Relaxed structures from a DFT study of Sb on Zn's site in ZnTe (F-43m)

They can include metastable forms and reference structures, such as a clean host or a free molecule. Learned potentials proposed many of the starting structures, and made any amorphous part.

A periodic cell (SbTe108Zn107, charge -1), relaxed in HSE06:
216
Lattice="0 0 18.3418 0 18.3418 0 -18.3418 0 0" pbc="T T T"
Zn -12.231 0.003 0.001
Zn -9.167 3.056 0.003
Zn -12.239 6.106 0.01
Zn -15.24 9.215 0.008
Zn -9.182 9.175 0.001
Zn -3.058 9.173 -0.001
Zn -18.339 12.221 0
Zn -12.202 12.224 0.001
Zn -15.234 15.234 0.013
Zn -3.044 15.289 0.012
Sb -2.492 2.76 0.565
Te -16.739 1.439 1.478
Te -10.702 1.53 1.53
Te -13.774 4.599 1.546
Te -7.638 4.601 1.51
Te -10.704 7.641 1.53
Te -16.734 7.707 1.538
Te -4.629 7.661 1.495
Te -13.724 10.726 1.542
Te -7.652 10.707 1.526
Te -1.526 10.697 1.531
Te -16.808 13.747 1.534
Te -10.696 13.751 1.535
Te -4.586 13.752 1.527
Te -13.739 16.8 1.536
Te -7.67 16.788 1.531
Te -1.524 16.826 1.533
Te -4.762 1.317 1.733
Te -1.118 5.03 1.939
Zn -0.664 2.348 2.393
Zn -6.121 9.177 3.048
Zn -0.007 15.282 3.049
Zn -9.176 0.003 3.06
Zn -12.245 3.055 3.055
Zn -6.171 3.089 3.096
Zn -15.359 6.059 3.144
Zn -9.17 6.107 3.05
Zn -3.095 6.256 3.094
Zn -18.336 9.16 3.062
Zn -12.237 9.154 3.067
Zn -15.281 12.226 3.07
Zn -9.184 12.212 3.062
Zn -3.057 12.221 3.06
Zn -6.143 15.249 3.054
Zn -12.217 15.28 3.064
Zn -15.249 18.325 3.097
Zn -3.104 18.21 3.191
Te -16.861 4.459 4.537
Te -13.754 1.542 4.613
Te -7.67 1.527 4.618
Te -10.705 4.586 4.584
Te -4.578 4.607 4.568
Te -13.764 7.633 4.586
Te -7.644 7.643 4.582
Te -16.804 10.699 4.595
Te -10.705 10.687 4.591
Te -4.589 10.7 4.59
Te -7.664 13.735 4.594
Te -1.523 13.747 4.591
Te -13.748 13.756 4.593
Te -16.808 16.797 4.591
Te -10.697 16.812 4.593
Te -1.579 1.439 4.66
Te -1.519 7.707 4.665
Te -4.642 16.698 4.67
Zn -18.255 6.059 6.04
Zn -12.229 0.006 6.113
Zn -9.193 3.064 6.131
Zn -3.061 3.086 6.114
Zn -15.291 3.153 6.108
Zn -12.232 6.121 6.113
Zn -6.109 6.118 6.11
Zn -15.279 9.16 6.12
Zn -9.168 9.167 6.115
Zn -18.329 12.226 6.117
Zn -12.226 12.222 6.118
Zn -6.116 12.222 6.114
Zn -15.276 15.281 6.122
Zn -9.174 15.283 6.118
Zn -18.301 18.325 6.149
Zn -6.122 18.338 6.128
Zn -3.049 9.215 6.159
Zn -3.044 15.234 6.165
Te -16.785 1.542 7.644
Te -4.587 1.534 7.64
Te -7.641 4.59 7.642
Te -1.511 4.599 7.625
Te -16.812 7.633 7.635
Te -10.697 7.646 7.642
Te -4.585 7.648 7.647
Te -13.753 10.698 7.646
Te -7.645 10.698 7.644
Te -10.7 13.753 7.646
Te -13.752 16.814 7.647
Te -10.704 1.524 7.655
Te -13.731 4.598 7.668
Te -1.515 10.726 7.675
Te -4.594 13.728 7.673
Te -16.805 13.756 7.65
Te -7.652 16.807 7.654
Te -1.521 16.8 7.659
Zn -15.285 0.006 9.17
Zn -9.174 -0.001 9.176
Zn -3.055 0.003 9.168
Zn -12.224 3.06 9.175
Zn -6.115 3.059 9.172
Zn -0.002 3.055 9.153
Zn -15.285 6.121 9.167
Zn -9.172 6.117 9.167
Zn -3.047 6.106 9.159
Zn -18.332 9.154 9.162
Zn -12.227 9.169 9.172
Zn -6.117 9.168 9.17
Zn -15.281 12.222 9.173
Zn -9.171 12.226 9.172
Zn -3.056 12.224 9.197
Zn -18.334 15.28 9.182
Zn -12.228 15.284 9.171
Zn -6.117 15.284 9.176
Te -13.744 1.524 10.695
Te -7.647 1.528 10.696
Te -1.527 1.53 10.697
Te -16.815 4.586 10.693
Te -10.706 4.593 10.693
Te -4.584 4.587 10.697
Te -13.757 7.646 10.702
Te -7.65 7.648 10.692
Te -1.527 7.641 10.695
Te -16.808 10.687 10.693
Te -10.7 10.701 10.699
Te -4.593 10.699 10.701
Te -13.753 13.753 10.699
Te -7.645 13.756 10.702
Te -1.522 13.751 10.703
Te -16.805 16.812 10.701
Te -10.698 16.808 10.701
Te -4.588 16.816 10.696
Zn -18.339 0.003 12.222
Zn -12.223 -0.001 12.225
Zn -6.112 0.008 12.228
Zn -15.267 3.064 12.205
Zn -9.19 3.058 12.209
Zn -3.054 3.056 12.231
Zn -12.232 6.117 12.226
Zn -6.12 6.12 12.219
Zn -0.007 6.107 12.229
Zn -15.284 9.167 12.231
Zn -9.173 9.172 12.226
Zn -3.056 9.175 12.217
Zn -18.337 12.212 12.214
Zn -12.227 12.226 12.228
Zn -6.117 12.228 12.228
Zn -15.28 15.283 12.225
Zn -9.168 15.286 12.23
Zn -3.06 15.274 12.21
Te -16.78 1.527 13.729
Te -7.685 4.601 13.713
Te -10.706 7.648 13.749
Te -4.598 7.667 13.726
Te -1.531 10.707 13.746
Te -16.804 13.735 13.734
Te -13.744 16.807 13.747
Te -1.526 16.788 13.728
Te -10.702 1.528 13.752
Te -4.609 1.549 13.754
Te -13.757 4.59 13.757
Te -1.547 4.601 13.761
Te -16.817 7.643 13.755
Te -13.754 10.698 13.754
Te -7.648 10.705 13.751
Te -10.697 13.756 13.754
Te -4.588 13.758 13.752
Te -7.643 16.817 13.756
Zn -18.303 3.089 15.228
Zn -3.099 18.31 15.222
Zn -9.171 0.008 15.286
Zn -12.227 3.059 15.284
Zn -6.131 3.147 15.267
Zn -15.289 6.118 15.29
Zn -9.179 6.12 15.279
Zn -3.154 6.099 15.29
Zn -12.229 9.168 15.282
Zn -6.122 9.169 15.276
Zn -0.009 9.177 15.278
Zn -15.284 12.222 15.283
Zn -9.171 12.228 15.282
Zn -3.062 12.227 15.283
Zn -0.003 15.249 15.255
Zn -12.223 15.284 15.282
Zn -6.117 15.285 15.282
Zn -15.27 18.338 15.276
Te -1.324 1.317 16.637
Te -13.759 1.534 16.812
Te -7.644 1.549 16.79
Te -16.831 4.607 16.82
Te -10.702 4.587 16.815
Te -4.622 4.585 16.776
Te -13.751 7.648 16.814
Te -7.673 7.667 16.801
Te -1.562 7.661 16.77
Te -16.808 10.7 16.81
Te -10.697 10.699 16.806
Te -4.593 10.701 16.806
Te -13.726 13.728 16.804
Te -7.647 13.758 16.81
Te -1.53 13.752 16.813
Te -16.729 16.698 16.757
Te -10.703 16.816 16.81
Te -4.585 16.808 16.813
Zn -6.109 6.099 18.245
Zn -15.284 3.086 18.338
Zn -18.304 6.256 18.304
Zn -6.116 12.227 18.336
Zn -9.188 15.274 18.339
Zn -18.207 18.21 18.295
Zn -6.176 18.31 18.3

A periodic cell (SbTe108Zn107, charge +1), relaxed in HSE06:
216
Lattice="0 0 18.3418 0 18.3418 0 -18.3418 0 0" pbc="T T T"
Zn -15.279 3.057 -0.001
Zn -9.17 3.057 0.001
Zn -3.063 3.057 -0.001
Zn -12.223 6.119 0.001
Zn -6.117 6.119 0.001
Zn 0 6.12 -0.001
Zn -15.279 9.176 0
Zn -9.171 9.174 0
Zn -3.062 9.174 0.001
Zn -12.225 12.228 -0.001
Zn -6.117 12.228 0
Zn 0 12.227 0.001
Zn -9.171 15.282 0
Zn -3.062 15.28 0.001
Zn -6.119 18.336 0
Zn 0 18.336 -0.001
Te -16.811 1.526 1.523
Te -10.691 1.522 1.519
Te -4.59 1.527 1.524
Te -13.751 4.587 1.524
Te -7.648 4.59 1.522
Te -1.53 4.587 1.524
Te -16.812 7.647 1.524
Te -10.698 7.645 1.529
Te -4.589 7.646 1.527
Te -13.752 10.7 1.528
Te -7.643 10.7 1.528
Te -1.533 10.705 1.522
Te -16.807 13.748 1.519
Te -10.698 13.755 1.527
Te -4.588 13.755 1.529
Te -13.751 16.808 1.524
Te -7.643 16.809 1.528
Te -1.53 16.809 1.524
Zn -12.203 3.063 3.032
Zn -6.134 3.051 3.036
Zn 0 3.057 3.035
Zn -15.273 6.127 3.04
Zn -3.06 6.117 3.043
Zn -18.336 9.191 3.036
Zn -0.006 15.26 3.032
Zn -15.28 18.338 3.041
Zn -3.069 18.33 3.041
Zn -9.17 6.119 3.053
Zn -12.223 9.175 3.053
Zn -6.116 9.174 3.054
Zn -15.279 12.228 3.052
Zn -9.171 12.228 3.054
Zn -3.062 12.227 3.053
Zn -12.225 15.282 3.053
Zn -6.118 15.28 3.053
Zn -9.171 18.336 3.052
Te -13.72 1.517 4.55
Te -7.647 1.527 4.581
Te -1.531 1.524 4.567
Te -16.809 4.588 4.567
Te -10.695 4.587 4.581
Te -4.612 4.594 4.558
Te -13.754 7.645 4.583
Te -7.644 7.646 4.582
Te -1.537 7.669 4.558
Te -16.812 10.704 4.581
Te -10.698 10.699 4.583
Te -4.589 10.701 4.582
Te -13.751 13.752 4.581
Te -7.642 13.755 4.583
Te -1.53 13.752 4.581
Te -16.802 16.778 4.55
Te -10.695 16.808 4.581
Te -4.588 16.811 4.583
Zn -3.129 3.01 6.042
Zn -15.204 3.1 6.032
Zn -18.295 6.186 6.042
Zn -0.043 18.261 6.032
Zn -9.172 3.057 6.108
Zn -12.213 6.126 6.102
Zn -6.127 6.117 6.111
Zn -15.273 9.187 6.101
Zn -9.17 9.175 6.109
Zn -3.06 9.185 6.111
Zn -12.223 12.227 6.108
Zn -6.117 12.227 6.109
Zn 0 12.229 6.108
Zn -15.28 15.27 6.11
Zn -9.17 15.28 6.108
Zn -3.069 15.27 6.102
Zn -12.213 18.337 6.11
Zn -6.13 18.33 6.101
Te -16.645 1.361 7.458
Te -1.678 4.736 7.492
Te -10.695 1.527 7.641
Te -4.604 1.524 7.64
Te -13.74 4.589 7.639
Te -7.647 4.587 7.641
Te -10.695 7.647 7.641
Te -16.809 7.661 7.64
Te -4.612 7.669 7.634
Te -13.751 10.704 7.641
Te -7.648 10.706 7.637
Te -1.53 10.704 7.641
Te -10.69 13.747 7.637
Te -16.812 13.753 7.641
Te -4.59 13.752 7.641
Te -13.724 16.781 7.632
Te -7.647 16.809 7.641
Te -1.532 16.797 7.639
Zn -15.204 6.196 9.128
Zn -3.139 18.261 9.129
Sb -18.331 3.046 9.182
Zn -12.209 3.057 9.171
Zn -6.135 3.057 9.171
Zn -9.172 6.12 9.171
Zn -3.128 6.185 9.218
Zn -12.203 9.196 9.165
Zn -6.134 9.191 9.177
Zn 0 9.192 9.171
Zn -15.279 12.229 9.17
Zn -9.17 12.227 9.171
Zn -3.063 12.229 9.171
Zn -12.205 15.262 9.177
Zn -6.139 15.26 9.165
Zn 0 15.266 9.171
Zn -15.214 18.271 9.205
Zn -9.172 18.336 9.171
Te -13.745 1.528 10.7
Te -7.647 1.526 10.702
Te -10.695 4.587 10.701
Te -4.604 4.588 10.704
Te -7.647 7.647 10.701
Te -13.72 7.678 10.711
Te -1.53 7.661 10.704
Te -16.811 10.704 10.702
Te -10.691 10.709 10.706
Te -4.59 10.704 10.701
Te -7.652 13.748 10.706
Te -13.753 13.754 10.701
Te -1.53 13.753 10.701
Te -16.813 16.802 10.7
Te -10.696 16.81 10.701
Te -4.621 16.777 10.711
Te -1.713 1.36 10.868
Te -16.645 4.77 10.868
Zn -9.172 3.057 12.233
Zn -12.213 6.118 12.233
Zn -6.13 6.127 12.24
Zn -15.28 9.187 12.232
Zn -9.171 9.176 12.233
Zn -3.069 9.187 12.24
Zn -12.225 12.23 12.233
Zn -6.119 12.228 12.233
Zn 0 12.229 12.233
Zn -15.276 15.274 12.237
Zn -9.173 15.282 12.233
Zn -3.061 15.27 12.233
Zn -12.217 18.333 12.237
Zn -6.13 18.337 12.232
Zn -15.214 3.023 12.299
Zn -3.139 3.099 12.309
Zn -0.042 6.196 12.309
Zn -18.308 18.27 12.299
Te -16.813 1.528 13.768
Te -10.696 1.527 13.759
Te -4.621 1.517 13.792
Te -13.724 4.596 13.789
Te -7.647 4.587 13.761
Te -1.532 4.589 13.773
Te -10.695 7.647 13.762
Te -4.588 7.645 13.759
Te -16.802 7.678 13.792
Te -13.751 10.704 13.761
Te -7.643 10.7 13.76
Te -1.53 10.704 13.761
Te -16.812 13.753 13.759
Te -10.699 13.756 13.76
Te -4.59 13.752 13.762
Te -13.755 16.812 13.757
Te -7.647 16.808 13.761
Te -1.539 16.78 13.789
Zn -12.205 3.051 15.308
Zn -6.139 3.063 15.31
Zn 0 3.057 15.304
Zn -15.28 6.118 15.3
Zn -9.17 6.12 15.29
Zn -3.069 6.126 15.3
Zn -12.225 9.175 15.288
Zn -6.118 9.175 15.289
Zn -0.006 9.196 15.31
Zn -15.28 12.23 15.288
Zn -9.171 12.228 15.287
Zn -3.062 12.227 15.29
Zn -18.336 15.262 15.308
Zn -12.225 15.282 15.287
Zn -6.118 15.282 15.288
Zn -15.276 18.333 15.296
Zn -9.173 18.337 15.288
Zn -3.061 18.337 15.3
Te -13.753 1.527 16.816
Te -7.652 1.522 16.822
Te -1.53 1.527 16.817
Te -16.812 4.587 16.817
Te -10.69 4.591 16.822
Te -4.59 4.587 16.818
Te -13.751 7.647 16.818
Te -7.642 7.645 16.815
Te -1.53 7.647 16.818
Te -16.807 10.709 16.822
Te -10.698 10.701 16.815
Te -4.588 10.699 16.815
Te -1.534 13.747 16.822
Te -13.753 13.756 16.813
Te -7.643 13.755 16.815
Te -16.812 16.81 16.816
Te -10.699 16.81 16.813
Te -4.59 16.808 16.818
Zn -15.28 15.282 18.34
Zn -12.225 18.337 18.34

A periodic cell (SbTe108Zn107, charge +2, net moment 1 μB), relaxed in HSE06:
216
Lattice="0 0 18.3418 0 18.3418 0 -18.3418 0 0" pbc="T T T"
Zn -18.335 -0.001 0.006
Zn -12.234 0.001 0.005
Zn -6.114 0 0.009
Zn -9.174 3.036 0.003
Zn -3.036 3.032 0.021
Zn -15.284 3.05 0.006
Zn -18.316 6.093 0.021
Zn -12.248 6.111 0.003
Zn -15.285 9.171 0.009
Zn -18.321 12.231 0.003
Zn -12.253 12.248 0.02
Zn -15.285 15.291 0.005
Zn -9.191 15.31 0.02
Zn -3.053 15.305 0.003
Zn -6.036 6.029 0.085
Zn -2.972 9.093 0.085
Zn -9.256 9.247 0.085
Zn -6.19 12.313 0.085
Te -16.811 1.527 1.531
Te -10.702 1.526 1.532
Te -4.585 1.523 1.534
Te -13.758 4.582 1.532
Te -7.655 4.569 1.545
Te -1.524 4.581 1.533
Te -16.808 7.642 1.534
Te -10.715 7.629 1.545
Te -13.76 10.699 1.534
Te -1.512 10.712 1.545
Te -16.81 13.759 1.532
Te -10.703 13.76 1.532
Te -4.572 13.772 1.545
Te -13.757 16.814 1.531
Te -7.642 16.817 1.534
Te -1.525 16.815 1.532
Te -4.582 7.639 1.558
Te -7.645 10.702 1.557
Zn -15.285 0 3.061
Zn -9.176 0 3.063
Zn -3.051 -0.001 3.064
Zn -18.334 3.049 3.065
Zn -6.106 3.04 3.073
Zn -12.231 3.053 3.061
Zn -15.284 6.108 3.064
Zn -9.174 6.111 3.078
Zn -3.036 6.093 3.082
Zn -18.325 9.163 3.073
Zn -12.244 9.178 3.073
Zn -6.114 9.171 3.093
Zn -15.285 12.233 3.063
Zn -9.191 12.248 3.081
Zn -3.054 12.231 3.078
Zn -18.338 15.288 3.061
Zn -12.235 15.292 3.064
Zn -6.121 15.301 3.073
Te -13.757 1.528 4.586
Te -7.645 1.525 4.589
Te -1.526 1.527 4.587
Te -16.811 4.583 4.587
Te -10.702 4.582 4.588
Te -4.584 4.58 4.591
Te -13.759 7.639 4.589
Te -7.644 7.639 4.594
Te -1.523 7.641 4.591
Te -16.81 10.702 4.589
Te -10.704 10.7 4.59
Te -4.582 10.702 4.594
Te -13.757 13.759 4.586
Te -7.642 13.761 4.59
Te -1.525 13.759 4.588
Te -16.812 16.814 4.586
Te -10.702 16.815 4.586
Te -4.582 16.816 4.589
Zn -18.338 0 6.114
Zn -12.231 0 6.114
Zn -6.113 0 6.114
Zn -15.284 3.053 6.114
Zn -9.176 3.051 6.113
Zn -3.051 3.05 6.115
Zn -18.335 6.108 6.115
Zn -12.234 6.109 6.113
Zn -6.114 6.105 6.114
Zn -15.285 9.17 6.114
Zn -9.18 9.171 6.114
Zn -3.048 9.171 6.114
Zn -18.336 12.233 6.114
Zn -12.234 12.233 6.114
Zn -6.114 12.237 6.114
Zn -15.285 15.289 6.114
Zn -9.176 15.291 6.114
Zn -3.052 15.291 6.113
Te -16.812 1.528 7.642
Te -10.702 1.527 7.641
Te -4.582 1.525 7.639
Te -13.757 4.583 7.641
Te -7.642 4.58 7.638
Te -1.525 4.582 7.64
Te -16.809 7.639 7.639
Te -10.704 7.642 7.638
Te -4.582 7.639 7.635
Te -13.76 10.703 7.639
Te -7.645 10.702 7.634
Te -1.523 10.699 7.638
Te -16.812 13.759 7.641
Te -10.703 13.76 7.639
Te -4.585 13.761 7.638
Te -13.757 16.814 7.641
Te -7.646 16.817 7.639
Te -1.526 16.814 7.641
Zn -9.191 6.094 9.146
Zn -6.114 9.171 9.134
Zn -9.175 12.232 9.149
Zn -3.037 12.248 9.146
Zn -15.285 0 9.167
Zn -9.176 0 9.164
Zn -3.052 0.001 9.164
Zn -6.121 3.04 9.154
Zn -18.338 3.053 9.167
Zn -12.235 3.05 9.164
Zn -15.285 6.109 9.164
Zn -3.053 6.111 9.15
Zn -18.325 9.178 9.154
Zn -12.245 9.163 9.154
Zn -15.285 12.233 9.164
Zn -18.335 15.292 9.164
Zn -12.232 15.289 9.167
Zn -6.106 15.302 9.154
Te -13.757 1.527 10.697
Te -7.642 1.524 10.695
Te -1.525 1.526 10.696
Te -16.81 4.582 10.696
Te -10.703 4.581 10.696
Te -4.572 4.569 10.683
Te -13.761 7.642 10.695
Te -7.645 7.64 10.671
Te -1.511 7.629 10.683
Te -16.809 10.699 10.695
Te -10.717 10.713 10.682
Te -4.583 10.702 10.671
Te -13.759 13.76 10.695
Te -7.656 13.774 10.682
Te -1.524 13.76 10.696
Te -16.812 16.814 10.697
Te -10.703 16.817 10.695
Te -4.585 16.818 10.695
Zn -6.19 6.029 12.143
Zn -9.257 9.094 12.142
Zn -2.972 9.247 12.143
Zn -6.038 12.314 12.142
Zn -18.336 0 12.223
Zn -12.234 0 12.222
Zn -6.114 0 12.219
Zn -9.191 3.033 12.208
Zn -3.054 3.036 12.225
Zn -15.285 3.051 12.223
Zn -18.321 6.111 12.225
Zn -12.252 6.094 12.208
Zn -15.285 9.171 12.219
Zn -18.318 12.248 12.208
Zn -12.25 12.232 12.224
Zn -15.285 15.291 12.222
Zn -9.175 15.307 12.224
Zn -3.037 15.309 12.208
Te -4.458 7.515 13.631
Te -7.772 10.828 13.628
Te -1.512 4.569 13.744
Te -10.717 13.774 13.742
Te -16.81 1.525 13.753
Te -10.704 1.524 13.756
Te -4.582 1.52 13.754
Te -13.76 4.58 13.756
Te -7.645 4.557 13.754
Te -16.805 7.639 13.754
Te -10.728 7.64 13.754
Te -13.764 10.702 13.754
Te -1.5 10.701 13.754
Te -16.809 13.761 13.756
Te -4.583 13.784 13.754
Te -13.76 16.817 13.753
Te -7.645 16.821 13.754
Te -1.523 16.817 13.756
Zn -9.256 6.029 15.209
Zn -2.972 12.313 15.209
Zn -15.285 0 15.286
Zn -9.18 0 15.285
Zn -3.048 0 15.285
Zn -18.325 3.04 15.293
Zn -12.244 3.04 15.278
Zn -6.114 3.02 15.285
Zn -15.285 6.105 15.285
Zn -18.305 9.171 15.285
Zn -12.265 9.171 15.284
Sb -6.116 9.173 15.283
Zn -15.285 12.237 15.285
Zn -18.325 15.301 15.278
Zn -12.245 15.302 15.292
Zn -6.114 15.322 15.284
Zn -2.972 6.029 15.362
Zn -9.257 12.314 15.361
Te -13.759 1.525 16.817
Te -7.645 1.52 16.816
Te -1.523 1.523 16.814
Te -16.808 4.58 16.814
Te -10.715 4.569 16.827
Te -4.582 4.556 16.817
Te -13.764 7.639 16.816
Te -1.499 7.639 16.817
Te -16.805 10.702 16.816
Te -10.728 10.702 16.816
Te -13.761 13.761 16.814
Te -7.645 13.785 16.816
Te -1.511 13.772 16.827
Te -16.809 16.816 16.817
Te -10.704 16.818 16.814
Te -4.582 16.821 16.816
Te -7.768 7.516 16.94
Te -4.458 10.825 16.941

A periodic cell (SbTe108Zn107, charge +1), relaxed in HSE06:
216
Lattice="0 0 18.3418 0 18.3418 0 -18.3418 0 0" pbc="T T T"
Zn -18.338 0.002 0.005
Zn -12.232 0 0.005
Zn -6.114 0.001 0.006
Zn -9.175 3.042 0.005
Zn -3.047 3.045 0.009
Zn -15.286 3.054 0.005
Zn -18.33 6.105 0.009
Zn -12.244 6.109 0.005
Zn -15.285 9.171 0.006
Zn -18.326 12.232 0.005
Zn -12.244 12.24 0.012
Zn -15.284 15.29 0.005
Zn -9.183 15.301 0.012
Zn -3.052 15.301 0.005
Zn -6.078 6.042 0.073
Zn -2.985 9.136 0.072
Zn -9.252 9.214 0.081
Zn -6.156 12.309 0.08
Te -16.813 1.528 1.532
Te -10.704 1.524 1.534
Te -4.584 1.525 1.532
Te -13.76 4.58 1.534
Te -1.527 4.584 1.53
Te -16.81 7.641 1.532
Te -4.584 7.642 1.541
Te -13.761 10.701 1.533
Te -7.645 10.703 1.545
Te -16.809 13.761 1.534
Te -10.702 13.759 1.531
Te -13.757 16.814 1.532
Te -7.644 16.818 1.533
Te -1.523 16.818 1.534
Te -7.652 4.553 1.561
Te -10.734 7.631 1.564
Te -1.496 10.71 1.561
Te -4.574 13.792 1.564
Zn -15.285 0 3.06
Zn -9.176 -0.001 3.062
Zn -3.052 0.002 3.06
Zn -6.108 3.034 3.08
Zn -18.339 3.054 3.06
Zn -12.231 3.054 3.06
Zn -15.286 6.109 3.06
Zn -9.175 6.109 3.072
Zn -3.047 6.104 3.069
Zn -18.318 9.165 3.08
Zn -12.253 9.177 3.082
Zn -6.114 9.171 3.076
Zn -15.284 12.233 3.062
Zn -9.183 12.24 3.072
Zn -3.052 12.232 3.072
Zn -18.338 15.289 3.06
Zn -12.232 15.289 3.062
Zn -6.12 15.31 3.082
Te -13.757 1.527 4.587
Te -7.648 1.52 4.594
Te -1.525 1.528 4.586
Te -16.813 4.582 4.586
Te -10.704 4.58 4.59
Te -4.584 4.582 4.589
Te -13.765 7.636 4.594
Te -7.644 7.641 4.589
Te -1.525 7.641 4.589
Te -16.804 10.705 4.594
Te -10.704 10.701 4.59
Te -4.584 10.701 4.59
Te -13.756 13.759 4.587
Te -7.644 13.761 4.59
Te -1.523 13.761 4.59
Te -16.812 16.814 4.587
Te -10.702 16.813 4.587
Te -4.579 16.823 4.594
Zn -18.339 0 6.114
Zn -12.231 0 6.114
Zn -6.114 -0.001 6.115
Zn -15.285 3.054 6.114
Zn -9.176 3.052 6.115
Zn -3.052 3.053 6.112
Zn -18.338 6.109 6.112
Zn -12.232 6.109 6.114
Zn -6.114 6.108 6.113
Zn -15.284 9.171 6.115
Zn -9.177 9.171 6.113
Zn -3.051 9.171 6.113
Zn -18.337 12.233 6.115
Zn -12.231 12.233 6.115
Zn -6.114 12.234 6.113
Zn -15.284 15.288 6.114
Zn -9.176 15.289 6.115
Zn -3.052 15.289 6.114
Te -16.812 1.527 7.642
Te -10.702 1.527 7.643
Te -4.579 1.52 7.633
Te -13.757 4.582 7.642
Te -7.644 4.581 7.638
Te -1.523 4.58 7.638
Te -16.804 7.636 7.633
Te -10.703 7.641 7.638
Te -4.583 7.64 7.638
Te -13.763 10.704 7.636
Te -7.644 10.701 7.638
Te -1.524 10.701 7.638
Te -16.812 13.759 7.643
Te -10.703 13.76 7.641
Te -4.584 13.761 7.638
Te -13.757 16.814 7.642
Te -7.647 16.82 7.636
Te -1.525 16.814 7.642
Zn -6.12 3.032 9.146
Zn -18.317 9.177 9.146
Zn -6.114 9.171 9.15
Zn -15.284 0 9.168
Zn -9.176 0 9.167
Zn -3.051 0 9.166
Zn -18.338 3.054 9.167
Zn -12.232 3.052 9.167
Zn -15.284 6.109 9.166
Zn -9.183 6.102 9.155
Zn -3.052 6.109 9.155
Zn -12.249 9.165 9.15
Zn -15.284 12.233 9.167
Zn -9.174 12.231 9.158
Zn -3.045 12.24 9.155
Zn -18.337 15.289 9.167
Zn -12.23 15.287 9.168
Zn -6.108 15.306 9.15
Te -13.756 1.527 10.697
Te -7.644 1.524 10.695
Te -1.523 1.524 10.695
Te -16.809 4.58 10.695
Te -10.702 4.583 10.697
Te -4.574 4.55 10.664
Te -13.761 7.641 10.695
Te -7.644 7.639 10.681
Te -1.493 7.631 10.664
Te -16.809 10.701 10.695
Te -10.727 10.708 10.672
Te -4.581 10.702 10.682
Te -13.758 13.76 10.696
Te -7.651 13.784 10.672
Te -1.526 13.759 10.697
Te -16.812 16.813 10.697
Te -10.703 16.815 10.696
Te -4.584 16.818 10.695
Zn -6.156 6.034 12.147
Zn -2.977 9.213 12.147
Zn -18.337 -0.001 12.223
Zn -12.231 -0.001 12.223
Zn -6.114 0.001 12.222
Zn -9.183 3.042 12.216
Zn -3.052 3.042 12.224
Zn -15.284 3.052 12.222
Zn -18.327 6.109 12.224
Zn -12.244 6.102 12.216
Zn -9.242 9.126 12.156
Zn -15.285 9.171 12.222
Zn -18.327 12.24 12.216
Zn -12.241 12.231 12.225
Zn -6.068 12.299 12.156
Zn -15.284 15.288 12.223
Zn -9.174 15.298 12.225
Zn -3.045 15.301 12.216
Te -4.417 7.474 13.574
Te -7.794 10.851 13.605
Te -1.496 4.553 13.746
Te -10.727 13.784 13.748
Te -16.804 1.52 13.751
Te -10.704 1.524 13.755
Te -4.584 1.524 13.755
Te -13.761 4.581 13.755
Te -7.645 4.569 13.753
Te -16.809 7.641 13.755
Te -10.717 7.639 13.754
Te -13.761 10.701 13.755
Te -1.512 10.702 13.753
Te -16.809 13.761 13.755
Te -4.581 13.774 13.754
Te -13.763 16.82 13.751
Te -7.644 16.818 13.755
Te -1.524 16.818 13.755
Zn -9.252 6.033 15.242
Zn -2.977 12.309 15.242
Zn -15.284 -0.001 15.285
Zn -9.176 0.001 15.285
Zn -3.051 0.001 15.285
Zn -18.319 3.034 15.291
Zn -12.253 3.032 15.279
Zn -6.114 3.038 15.285
Zn -2.985 6.042 15.32
Zn -15.285 6.108 15.285
Zn -18.322 9.171 15.285
Zn -12.249 9.171 15.285
Sb -6.104 9.16 15.296
Zn -15.285 12.234 15.285
Zn -9.242 12.3 15.33
Zn -18.317 15.31 15.279
Zn -12.249 15.306 15.291
Zn -6.114 15.306 15.285
Te -13.765 1.52 16.82
Te -7.644 1.524 16.815
Te -1.525 1.525 16.815
Te -10.734 4.55 16.825
Te -16.81 4.582 16.815
Te -4.584 4.573 16.814
Te -13.761 7.64 16.816
Te -1.516 7.642 16.814
Te -16.809 10.701 16.815
Te -10.717 10.702 16.817
Te -13.761 13.761 16.815
Te -7.645 13.774 16.817
Te -1.493 13.791 16.825
Te -16.804 16.823 16.82
Te -10.704 16.818 16.815
Te -4.583 16.818 16.816
Te -7.825 7.473 16.983
Te -4.417 10.882 16.982
